First-principles data

Mg-doped 3C-SiC (F-43m) with 6.25% of the C sites substituted (3.0×10²¹ cm⁻³), periodically repeated neutral impurity with 3m point symmetry, at the pure host's r2SCAN lattice constants, SOC not included
functional: LAK on r²SCAN geometries
remark: not checked against measurements; another form is close in energy, and other methods may prefer it
calculated gap between occupied and unoccupied bands of the doped supercell at the sampled k-points: 0.433 eV

gas-phase dissociation BMe3(PMe3) → BMe2(PMe3) + CH3
functional: CCSD(T)//ωB97X-D3(BJ)
remark: not checked against measurements
dissociation energy at 0 K: 3.63 eV

amorphous In-Ga-Zn oxide (In:Ga:Zn = 1:1:2), O atom (of a hydroxyl; neighbours Ga at 1.93 Å (which has 4 O), Zn at 2.06 Å (4 O), In at 2.31 Å (6 O); H at 0.982 Å; 0.98 Å from the defect) at interstitial H (charge +1; as a hydroxyl; nearest metals Ga at 2.4 Å, Zn at 2.5 Å, Ga at 2.7 Å, Zn at 2.8 Å and In at 2.9 Å)
functional: HSE06 ΔSCF on r²SCAN geometries
remark: a learned potential made the glass; without the cell's charged background, about 0.2 eV higher per unit of positive charge
core-electron binding energy shift ΔCEBE of O 1s from the O mean in the defect-free film: 2.42 eV

the transition state of the gas-phase protolysis MoO(CH3O)2Cl2 + CH3OH → MoO(CH3O)3Cl + HCl, singlet path
functional: ωB97X-D3(BJ)
breaking Mo–Cl bond length: 3.12 angstrom
Mayer bond order of the scissile molybdenum–chlorine bond: 0.30
breaking H–O bond length: 1.33 angstrom
Mayer bond order of the scissile hydrogen–oxygen bond: 0.27
Mo···O separation in the nascent bond: 2.00 angstrom
Mo–O Mayer bond order (forming bond): 0.66

In₂O₃ in the amorphous phase, O atom (bonded to 4 In; 2.74 Å from the defect) at an O vacancy holding two H (charge +2; as one H on metal and a hydroxyl; the missing O was bonded to 4 In; nearest metals In at 2.0 Å, In at 2.3 Å, In at 2.4 Å, In at 2.9 Å and In at 4.0 Å)
functional: HSE06 on r²SCAN geometries
remark: such values missed their lab check; a learned potential made the glass
¹⁷O quadrupolar coupling constant C_Q: 1.98 MHz

diamond cubic elemental silicon, indium–cobalt complex (In(Si)–Coᵢ), charge 0, spin 1, about C3v symmetry, nucleus: Si with 4 Si at 2.35 to 2.36 Å, 4.51 Å from the atom with the most spin, mean of 3 alike
functional: r²SCAN on HSE06 geometries
Voronoi atomic spin population ρ: 0.006 electrons

Te on Si's site near the interface of pseudomorphic Si0.75Ge0.25 on Si(001), in Si₀.₇₅Ge₀.₂₅, 2.1 Å from interface 1, bonded to 4 Si atoms
functional: HSE06
remark: one site in one model
total spin moment in charge state 0: 0.00 μ_B
shortest interatomic distance from the Te atom to a bonded neighbour, Si, charge state 0: 2.644 angstrom
IAO partial charge on Te (charge state 0): 0.27 e

Y₂Si₂O₇ glass, reaction Si-O + NH3 → Si-NH2 + H-O of one molecule with one Si-O bond, at one 1.61 Å bond chosen for a low-energy saddle point, where the Si under attack has 4 O neighbours and the leaving O has 1 Si and 2 Y, its other bonds lying at 120° and 130° to this one
functional: PBE0-D3(BJ) on r²SCAN+rVV10 geometries
remark: barely checked against measurements; a learned potential made the glass; other bonds change too; probably about 0.2 eV too low, to judge by coupled cluster on molecules; the search is unsure in glasses with a metal; includes the molecule's move from another atom, where it may react more easily; the attacked bond doesn't fully break; a higher saddle may lie on the way
barrier to reaction from the molecule's energetically most favourable state beside the bond: 1.47 eV